Within PBE0, Sr2ZrTiO6 (space group P4/mmm) (P4/mmm order with 67% unlike pairs) is found to have a theoretical E_gap of 4.7 eV.